Relaxed structures from a DFT study of RuCp2 adsorbed on bare GaP(110)

They can include metastable forms and reference structures, such as a clean host or a free molecule. Learned potentials proposed many of the starting structures, and made any amorphous part.

A slab (C10Ga30H10P30Ru), relaxed in r2SCAN+rVV10 with the first 24 atoms held:
81
Lattice="11.5331 0 0 0 10.8735 0 0 0 29" pbc="T T F"
P 1.923 1.507 5
P 5.767 1.509 5
P 9.61 1.507 5
P 1.922 6.945 5.001
P 5.767 6.945 5
P 9.611 6.945 5.001
Ga 0 0.376 5.609
Ga 3.845 0.375 5.609
Ga 7.688 0.375 5.609
Ga 0 5.812 5.609
Ga 3.845 5.813 5.609
Ga 7.689 5.813 5.609
Ga 1.923 2.694 7.054
Ga 5.767 2.695 7.055
Ga 9.611 2.694 7.054
P 0 4.058 7.123
P 3.844 4.06 7.124
P 7.689 4.06 7.124
Ga 1.922 8.131 7.055
Ga 5.767 8.131 7.055
Ga 9.611 8.131 7.055
P 0 9.496 7.125
P 3.844 9.496 7.125
P 7.689 9.496 7.125
Ga 0.001 0.01 9.043
Ga 3.843 0.008 9.04
Ga 7.692 0.012 9.038
P 1.925 1.39 9.05
P 5.766 1.387 9.048
P 9.612 1.392 9.05
Ga 0.002 5.43 9.048
P 1.922 6.808 9.04
P 5.766 6.811 9.038
P 9.612 6.807 9.043
Ga 3.845 5.43 9.062
Ga 7.685 5.432 9.052
P 3.837 9.476 10.938
P 7.691 9.485 10.937
Ga 1.94 2.708 11.041
Ga 5.754 2.698 11.042
Ga 9.608 2.706 11.043
P 0.005 4.061 10.983
P 3.852 4.09 11.004
P 7.681 4.067 10.994
Ga 1.92 8.111 11.027
Ga 5.765 8.125 11.019
Ga 9.614 8.131 11.02
P 0.003 9.49 10.951
Ga 3.835 0.334 12.46
Ga 7.697 0.343 12.459
Ga 11.52 0.357 12.471
Ga 0.01 5.828 12.489
Ga 7.683 5.847 12.492
Ga 3.872 5.739 12.687
P 5.765 1.446 13.071
P 1.918 1.472 13.082
P 9.603 1.492 13.091
P 1.921 6.968 13.088
P 5.784 7.01 13.084
P 9.619 6.961 13.088
H 3.634 3.452 14.013
H 6.23 3.851 14.665
C 4.013 4.207 14.692
C 5.386 4.348 15.119
H 2.127 5.101 15.541
C 3.2 5.001 15.588
H 3.389 0.795 16.097
C 5.414 5.272 16.201
C 4.073 5.671 16.49
Ru 4.249 3.501 16.74
H 6.299 5.617 16.712
H 5.94 1.132 16.894
C 3.719 1.395 16.932
H 3.772 6.367 17.258
C 5.071 1.577 17.352
H 1.803 2.239 17.723
C 2.877 2.169 17.787
C 5.067 2.47 18.467
C 3.71 2.834 18.738
H 5.934 2.807 19.012
H 3.377 3.494 19.523

A slab (C10Ga30H10P30Ru), relaxed in r2SCAN+rVV10 with the first 24 atoms held:
81
Lattice="11.5331 0 0 0 10.8735 0 0 0 29" pbc="T T F"
P 1.923 1.507 5
P 5.767 1.509 5
P 9.61 1.507 5
P 1.922 6.945 5.001
P 5.767 6.945 5
P 9.611 6.945 5.001
Ga 0 0.376 5.609
Ga 3.845 0.375 5.609
Ga 7.688 0.375 5.609
Ga 0 5.812 5.609
Ga 3.845 5.813 5.609
Ga 7.689 5.813 5.609
Ga 1.923 2.694 7.054
Ga 5.767 2.695 7.055
Ga 9.611 2.694 7.054
P 0 4.058 7.123
P 3.844 4.06 7.124
P 7.689 4.06 7.124
Ga 1.922 8.131 7.055
Ga 5.767 8.131 7.055
Ga 9.611 8.131 7.055
P 0 9.496 7.125
P 3.844 9.496 7.125
P 7.689 9.496 7.125
Ga 0.001 0.01 9.044
Ga 3.843 0.008 9.04
Ga 7.692 0.012 9.038
P 1.925 1.39 9.05
P 5.766 1.387 9.048
P 9.613 1.392 9.05
Ga 0.002 5.43 9.048
P 1.922 6.808 9.041
P 5.766 6.811 9.038
P 9.612 6.807 9.043
Ga 3.845 5.43 9.063
Ga 7.686 5.432 9.052
P 3.838 9.477 10.94
P 7.692 9.485 10.937
Ga 1.94 2.707 11.041
Ga 5.754 2.698 11.042
Ga 9.608 2.706 11.043
P 0.006 4.061 10.983
P 3.852 4.089 11.005
P 7.681 4.067 10.993
Ga 1.921 8.11 11.03
Ga 5.766 8.126 11.018
Ga 9.615 8.131 11.02
P 0.004 9.488 10.952
Ga 3.836 0.334 12.462
Ga 7.698 0.343 12.458
Ga 11.519 0.356 12.471
Ga 0.011 5.827 12.49
Ga 7.684 5.847 12.49
Ga 3.872 5.736 12.691
P 5.766 1.447 13.071
P 1.917 1.471 13.082
P 9.603 1.492 13.091
P 1.922 6.965 13.093
P 5.784 7.009 13.083
P 9.619 6.96 13.088
H 3.622 3.454 14.011
H 6.218 3.892 14.643
C 3.994 4.205 14.698
C 5.369 4.363 15.115
H 2.101 5.044 15.583
C 3.175 4.963 15.618
H 3.396 0.766 16.054
C 5.39 5.266 16.215
C 4.044 5.632 16.526
Ru 4.27 3.459 16.728
H 6.273 5.618 16.725
H 5.976 1.099 16.757
C 3.756 1.347 16.89
C 5.123 1.527 17.26
H 3.737 6.304 17.311
C 2.946 2.095 17.797
H 1.869 2.162 17.777
C 5.159 2.392 18.397
C 3.813 2.742 18.729
H 6.045 2.721 18.916
H 3.508 3.381 19.544

A slab (C10Ga30H10P30Ru), relaxed in r2SCAN+rVV10 with the first 24 atoms held:
81
Lattice="11.5331 0 0 0 10.8735 0 0 0 29" pbc="T T F"
P 1.923 1.507 5
P 5.767 1.509 5
P 9.61 1.507 5
P 1.922 6.945 5.001
P 5.767 6.945 5
P 9.611 6.945 5.001
Ga 0 0.376 5.609
Ga 3.845 0.375 5.609
Ga 7.688 0.375 5.609
Ga 0 5.812 5.609
Ga 3.845 5.813 5.609
Ga 7.689 5.813 5.609
Ga 1.923 2.694 7.054
Ga 5.767 2.695 7.055
Ga 9.611 2.694 7.054
P 0 4.058 7.123
P 3.844 4.06 7.124
P 7.689 4.06 7.124
Ga 1.922 8.131 7.055
Ga 5.767 8.131 7.055
Ga 9.611 8.131 7.055
P 0 9.496 7.125
P 3.844 9.496 7.125
P 7.689 9.496 7.125
P 1.922 1.373 9.041
P 5.765 1.375 9.04
P 9.611 1.371 9.043
Ga 0.001 5.445 9.042
Ga 3.843 5.443 9.041
Ga 7.691 5.447 9.04
P 1.924 6.825 9.05
P 5.766 6.823 9.048
P 9.612 6.827 9.05
Ga 0.002 10.869 9.049
Ga 3.845 10.868 9.061
Ga 7.685 10.87 9.052
P 3.839 4.042 10.944
P 7.69 4.048 10.941
Ga 1.922 2.674 11.031
Ga 5.765 2.685 11.025
Ga 9.614 2.694 11.021
P 0.004 4.051 10.951
Ga 1.938 8.143 11.04
Ga 5.754 8.136 11.04
Ga 9.608 8.142 11.042
P 0.004 9.498 10.983
P 3.85 9.524 11
P 7.682 9.502 10.991
Ga 0.01 0.391 12.489
Ga 7.683 0.405 12.492
Ga 3.837 5.777 12.463
Ga 7.697 5.783 12.46
Ga 11.518 5.792 12.469
Ga 3.866 0.293 12.688
P 1.921 1.529 13.092
P 9.617 1.522 13.088
P 5.78 1.561 13.09
P 1.914 6.909 13.081
P 5.768 6.89 13.074
P 9.604 6.929 13.091
H 3.675 8.859 13.958
C 3.976 9.605 14.684
H 6.208 9.37 14.754
C 5.316 9.798 15.185
H 2.004 10.351 15.475
C 3.077 10.308 15.572
H 3.459 6.099 15.907
C 5.24 10.67 16.308
C 3.866 0.108 16.546
Ru 4.151 8.814 16.707
H 5.953 6.524 16.834
C 3.722 6.677 16.78
H 6.077 0.163 16.881
H 3.489 0.747 17.329
C 5.042 6.905 17.27
H 1.731 7.387 17.515
C 2.804 7.367 17.629
C 4.943 7.742 18.424
C 3.559 8.027 18.646
H 5.767 8.096 19.024
H 3.158 8.633 19.444

A slab (C10Ga30H10P30Ru), relaxed in r2SCAN+rVV10 with the first 24 atoms held:
81
Lattice="11.5331 0 0 0 10.8735 0 0 0 29" pbc="T T F"
P 1.923 1.507 5
P 5.767 1.509 5
P 9.61 1.507 5
P 1.922 6.945 5.001
P 5.767 6.945 5
P 9.611 6.945 5.001
Ga 0 0.376 5.609
Ga 3.845 0.375 5.609
Ga 7.688 0.375 5.609
Ga 0 5.812 5.609
Ga 3.845 5.813 5.609
Ga 7.689 5.813 5.609
Ga 1.923 2.694 7.054
Ga 5.767 2.695 7.055
Ga 9.611 2.694 7.054
P 0 4.058 7.123
P 3.844 4.06 7.124
P 7.689 4.06 7.124
Ga 1.922 8.131 7.055
Ga 5.767 8.131 7.055
Ga 9.611 8.131 7.055
P 0 9.496 7.125
P 3.844 9.496 7.125
P 7.689 9.496 7.125
Ga 0 0.01 9.043
Ga 3.841 0.012 9.038
Ga 7.691 0.008 9.04
P 1.921 1.392 9.05
P 5.768 1.387 9.048
P 9.609 1.39 9.05
Ga 11.532 5.43 9.048
P 1.922 6.807 9.043
P 5.768 6.81 9.038
P 9.612 6.807 9.04
Ga 3.848 5.432 9.053
Ga 7.688 5.429 9.063
P 3.842 9.484 10.936
P 7.697 9.476 10.938
Ga 1.926 2.706 11.043
Ga 5.781 2.698 11.042
Ga 9.594 2.708 11.041
P 3.853 4.066 10.994
P 7.682 4.09 11.008
P 11.529 4.061 10.983
Ga 1.919 8.13 11.02
Ga 5.769 8.125 11.018
Ga 9.614 8.11 11.027
P 11.531 9.489 10.951
Ga 3.837 0.342 12.458
Ga 7.701 0.332 12.461
Ga 0.016 0.357 12.47
Ga 3.851 5.846 12.492
Ga 11.524 5.827 12.489
Ga 7.661 5.739 12.692
P 5.77 1.443 13.069
P 1.932 1.492 13.091
P 9.617 1.471 13.081
P 1.915 6.96 13.088
P 5.749 7.011 13.084
P 9.613 6.967 13.089
H 7.963 3.49 14.042
H 5.34 3.815 14.625
C 7.545 4.235 14.71
C 6.157 4.333 15.103
C 8.311 5.046 15.632
H 9.38 5.181 15.612
H 8.397 0.888 16.153
C 6.075 5.248 16.189
C 7.395 5.684 16.515
H 5.766 1.016 16.724
Ru 7.276 3.507 16.747
H 5.167 5.563 16.68
C 7.949 1.444 16.963
C 6.556 1.517 17.262
H 7.656 6.383 17.295
C 8.65 2.263 17.899
H 9.718 2.416 17.93
C 6.393 2.386 18.385
C 7.689 2.848 18.778
H 5.458 2.648 18.854
H 7.901 3.517 19.597

A slab (C10Ga30H10P30Ru), relaxed in r2SCAN+rVV10 with the first 24 atoms held:
81
Lattice="11.5331 0 0 0 10.8735 0 0 0 29" pbc="T T F"
P 1.923 1.507 5
P 5.767 1.509 5
P 9.61 1.507 5
P 1.922 6.945 5.001
P 5.767 6.945 5
P 9.611 6.945 5.001
Ga 0 0.376 5.609
Ga 3.845 0.375 5.609
Ga 7.688 0.375 5.609
Ga 0 5.812 5.609
Ga 3.845 5.813 5.609
Ga 7.689 5.813 5.609
Ga 1.923 2.694 7.054
Ga 5.767 2.695 7.055
Ga 9.611 2.694 7.054
P 0 4.058 7.123
P 3.844 4.06 7.124
P 7.689 4.06 7.124
Ga 1.922 8.131 7.055
Ga 5.767 8.131 7.055
Ga 9.611 8.131 7.055
P 0 9.496 7.125
P 3.844 9.496 7.125
P 7.689 9.496 7.125
Ga 3.84 0.003 9.044
Ga 7.696 0.008 9.048
P 1.92 1.378 9.035
P 5.767 1.379 9.043
Ga 0.003 5.442 9.036
Ga 3.843 5.43 9.043
Ga 7.684 5.449 9.033
P 1.928 6.808 9.034
P 5.758 6.813 9.038
P 9.611 6.814 9.04
P 9.615 1.395 9.084
Ga 0.001 10.87 9.075
P 7.688 9.467 10.95
Ga 1.917 2.651 11.041
Ga 5.753 2.704 11.021
P 0.028 4.073 10.964
P 3.828 4.055 10.963
P 7.67 4.086 10.961
Ga 1.909 8.129 11.007
Ga 5.756 8.129 11.017
Ga 9.648 8.144 11.012
P 0.018 9.505 10.979
P 3.837 9.485 10.957
Ga 9.617 2.773 11.056
Ga 7.634 0.349 12.45
Ga 3.792 0.363 12.471
Ga 0.033 5.833 12.457
Ga 3.846 5.808 12.475
Ga 7.681 5.853 12.456
Ga 0.036 0.023 12.868
P 9.641 1.365 12.938
P 1.898 1.481 13.06
P 5.726 1.476 13.057
P 9.625 6.941 13.07
P 1.939 6.962 13.092
P 5.76 6.959 13.094
H 7.65 3.402 13.876
H 8.971 9.509 14.56
H 10.042 4.416 14.691
C 11.133 10.27 14.73
C 8.098 3.291 14.852
H 0.157 9.345 14.953
C 9.676 10.132 15.098
C 9.37 3.81 15.277
Ru 9.467 1.628 15.382
C 11.458 0.529 15.674
H 0.871 1.053 15.679
H 6.548 2.091 15.895
C 7.506 2.586 15.926
C 9.458 10.563 16.417
C 9.558 3.412 16.625
C 10.597 0.477 16.795
C 8.413 2.648 17.024
H 8.59 10.353 17.026
H 10.418 3.643 17.236
H 10.751 0.942 17.758
H 8.261 2.201 17.995
